Formula	Symmetry	Case	Functional	Remark	Result
TaZrPb<sub>2</sub>O<sub>6</sub>	P4/mmm	-2.25% biaxial strain in the (001) plane	GGA-PBEsol	-	density of states within about 0.2 eV of the Fermi level 0.418 states/eV per atom; energy relative to the unstrained cell 18.69 meV/atom; mean in-plane stress, positive in tension -9.741 GPa
Mg4VN4	P-43m	+2.4% biaxial strain in the (001) plane, other dimensions held	GGA-PBE	-	density of states within about 0.2 eV of the Fermi level 0.332 states/eV per atom; spin polarisation near the Fermi level 99.98 %; largest spin moment on one atom 0.862 μB
Cu<sub>2</sub>CdMgO<sub>4</sub>	P4mm	at 7.5 GPa	LAK	-	density of states within about 0.2 eV of the Fermi level 0.246 states/eV per atom
Mo<sub>2</sub>NbCN<sub>2</sub>	P3m1	-	r2SCAN meta-GGA	-	density of states within about 0.2 eV of the Fermi level 0.317 states/eV per atom
BiSb	Fm-3m	-	rSCAN	doubtful	density of states within about 0.2 eV of the Fermi level 0.186 states/eV per atom
hcp Lu	-	-	r2SCAN meta-GGA	-	density of states within about 0.2 eV of the Fermi level 1.676 states/eV per atom; mean Fermi velocity 2.993 10⁵ m/s
Ti<sub>4</sub>CN<sub>3</sub>	Cmmm	-0.5% biaxial strain in the (100) plane	PW91	-	density of states within about 0.2 eV of the Fermi level 0.369 states/eV per atom
RhHfGe	P-62m	-	DFT-LDA	-	density of states within about 0.2 eV of the Fermi level 0.675 states/eV per atom
post-perovskite IrCaO<sub>3</sub>	-	-	GGA-PBE	-	density of states within about 0.2 eV of the Fermi level 0.674 states/eV per atom; largest spin moment on one atom 0.000 μB
B2 GaCo	-	-	LAK	-	density of states within about 0.2 eV of the Fermi level 0.577 states/eV per atom; mean Fermi velocity 2.452 10⁵ m/s
SbBN2	P-6m2	on the lattice of AlBN2	vdW-DF-C09	doubtful: it relaxed to a cell whose proportions differ from the given one's by over 8%	density of states within about 0.2 eV of the Fermi level 0.425 states/eV per atom; mean Fermi velocity 5.109 10⁵ m/s
CuCdO<sub>2</sub>	P4/mmm	-	rev-vdW-DF2	doubtful	density of states within about 0.2 eV of the Fermi level 0.194 states/eV per atom
Nb<sub>5</sub>Hf	P2/m	-	GGA-PBE	-	density of states within about 0.2 eV of the Fermi level 1.433 states/eV per atom
GeSi<sub>3</sub>C<sub>4</sub>	Pmm2	at 2 GPa	GFN1-xTB (tight binding)	-	density of states within about 0.2 eV of the Fermi level 0.227 states/eV per atom
TaBiSr<sub>2</sub>O<sub>6</sub>	P4/mmm	at 12 GPa	r2SCAN+rVV10	-	density of states within about 0.2 eV of the Fermi level 0.115 states/eV per atom
NiPtMo<sub>2</sub>Si<sub>4</sub>	Pm	-	GGA-PBEsol	-	density of states within about 0.2 eV of the Fermi level 0.323 states/eV per atom
Zr<sub>2</sub>NCl	P-6m2	-	MS2	-	density of states within about 0.2 eV of the Fermi level 0.365 states/eV per atom; mean Fermi velocity 4.141 10⁵ m/s
PtNiAsI	P3m1	at 8 GPa	r2SCAN meta-GGA	-	density of states within about 0.2 eV of the Fermi level 0.440 states/eV per atom; mean Fermi velocity 4.455 10⁵ m/s
Ge<sub>2</sub>Ga<sub>2</sub>Te<sub>5</sub>	P-3m1	-1.6% biaxial strain in the (0001) plane	DFT-LDA	doubtful	density of states within about 0.2 eV of the Fermi level 0.423 states/eV per atom
B1 TiC	-	at 12 GPa	rSCAN	-	density of states within about 0.2 eV of the Fermi level 0.128 states/eV per atom
PdS<sub>2</sub>	P6<sub>3</sub>/mmc	-	optB86b-vdW	doubtful	density of states within about 0.2 eV of the Fermi level 0.309 states/eV per atom
InSbTe<sub>3</sub>	R3m	-	DFT-LDA	doubtful	density of states within about 0.2 eV of the Fermi level 0.196 states/eV per atom
InCd<sub>3</sub>	I4/mmm	at 8 GPa	optB88-vdW	-	density of states within about 0.2 eV of the Fermi level 0.308 states/eV per atom; mean Fermi velocity 14.67 10⁵ m/s
AlCuNiMo	Pmmm	-0.5% biaxial strain in the (001) plane	GGA-PBEsol	-	density of states within about 0.2 eV of the Fermi level 1.020 states/eV per atom; mean Fermi velocity 2.595 10⁵ m/s; energy relative to the unstrained cell 0.419 meV/atom; mean in-plane stress, positive in tension -1.182 GPa